Simulation summary

compound	symmetry	theory	result
Sr3FeGe2O9	P-3m1	HSE06	largest magnitude of the magnetisation integrated over one Fe-centred atomic sphere 3.62 μB
ordered CaGe₀.₅Si₀.₅N₂	I4̄	r2SCAN	Pugh's ratio B/G 1.94; longitudinal acoustic velocity 7.70 km s⁻¹; vt 4.26 km s⁻¹; average elastic wave velocity vm 4.74 km s⁻¹; Debye temperature 608 K; κph,min 1.7 W/m-K
Ba3CaAg4	P4/mmm	r2SCAN	dip position in the reflection spectrum 630 nm; reflectance at the dip minimum 34 %
NdPr₂Na₃Se₆	C2/m	r2SCAN+rVV10 shifted to the HSE06 gap	refractive index along c* at a wavelength of 589 nm 2.46; nb(589 nm) 2.64; n (E ∥ a, λ = 589 nm) 2.64
NaCl-type gadolinium phosphide	-	r2SCAN	per-atom electron population of the occupied Gd(5d) states 2.0; per-atom electron population of the occupied Gd(4f) states 7.1; occupied Gd 4f band center relative to the Fermi level -4.77 eV; per-atom electron population of the occupied P(3p) states 3.9; occupied P 3p band center relative to the Fermi level -2.01 eV
YbRuIrSi2	I-4m2	r2SCAN	imaginary part of the interband dielectric function at 0.5 eV 53; imaginary part of the interband dielectric function at 0.75 eV 36; imaginary part of the interband dielectric function at 1 eV 24; imaginary part of the interband dielectric function at 1.25 eV 15; imaginary part of the interband dielectric function at 1.5 eV 14; imaginary part of the interband dielectric function at 2 eV 16
SnAu₆Mn	P4/mmm	r2SCAN	DOS at the Fermi level (SOC included) 0.37 per eV per atom
CoCuKCl₅	C2/c	r2SCAN+U+rVV10	volume 24.1 A^3/atom